Crystal  Symmetry  Case  Method  Remark  Effective mass of electrons [m_e]
Cu$_{2}$ZnSiS$_{2}$Se$_{2}$  P1  -  AM05  -  0.16
CsYCdBr$_{6}$  P312  -  r2SCAN+SOC  -  0.72
InPO4  I-4  -  BEEF-vdW  -  0.59
MgSnGe$_{2}$O$_{6}$  R3  -  GGA-PBEsol  -  0.33
Na$_{2}$LiNb$_{3}$Rh$_{3}$In$_{3}$  Imm2  -  r²SCAN  doubtful  0.23
Ba$_{2}$CN$_{2}$BrCl  P1  -  HSE  -  0.45
ordered BaTe$_{0.25}$Se$_{0.75}$S  Cm  -  r2SCAN+D3(BJ)  -  0.86
Ba$_{2}$AuP  R3m  -  r²SCAN  -  0.44
Ag$_{3}$Hg$_{2}$In$_{3}$Se$_{8}$  P$\bar{4}$  -  HISS  -  0.09
ordered AgBS$_{0.5}$Se$_{1.5}$  C2  -  vdW-DF-cx  -  0.28
K$_{2}$MgSnS$_{4}$  I$\bar{4}$2m  -  GGA-PBEsol  -  0.37
ordered Sr$_{0.5}$Ca$_{0.5}$MoO$_{4}$  I$\bar{4}$  -  rVV10+U  doubtful  3.07
ordered In$_{0.25}$Al$_{0.625}$Ga$_{0.125}$Sb$_{0.25}$As$_{0.75}$  Fmm2  -  GGA-PBEsol  -  0.07
V2Se3SH2  Pm  -  r2SCAN+D3(BJ)  doubtful  0.86
ordered PbSnSeS$_{0.5}$Te$_{0.5}$  Amm2  -  rVV10  doubtful  0.31
Ag2CdSnS3Se  Cm  -  TASK  -  0.19
NaCu$_{3}$ZrTe$_{2}$S$_{2}$  Cmm2  -  LMBJ  -  1.03
dehydroxylated pyrophyllite (Al$_{2}$Si$_{4}$O$_{11}$)  P$\bar{1}$  -  rev-vdW-DF2  -  0.50
CsPdBr$_{3}$  C2/m  -  mBEEF  doubtful  4.18
CaTl2I4  C2/m  -  GGA-PBEsol  -  0.47
AsSeCl  C2/m  free-standing 2D crystal, 2 layers  HSE12  -  0.43
RhRb3Cl5F  Cm, #8  -  HLE17  doubtful  3.38
ordered Cs$_{1.5}$K$_{0.5}$TeCl$_{4}$I$_{2}$  P$\bar{4}$m2  -  r²SCAN  -  0.44
MgGeN$_{2}$  I$\bar{4}$2d  -  revTPSS  -  0.22
MnSn$_{4}$Te$_{2}$Se$_{3}$  Cm  -  r²SCAN  doubtful: the gap is so narrow that the bands may be inverted  0.24
MgAs$_{2}$  Pna2$_{1}$  -  GLLB-SC  -  0.49
CaMg$_{5}$Se$_{6}$  P31m  -  BLYP  -  0.22
B$_{4}$PAs$_{2}$Sb  R3m  -  r²SCAN  -  0.30
Hg$_{2}$GeTe$_{4}$  Fmm2  -  AM05  -  0.10
CoFCl  P2$_{1}$/m  free-standing 2D crystal, 1 layer  r²SCAN  -  7.06
ordered BaCdPBr$_{0.25}$Cl$_{0.75}$  R3m  -  r2SCAN+D3(BJ)  -  0.20
LaInZnSe3  P21/m  -  AM05  -  0.30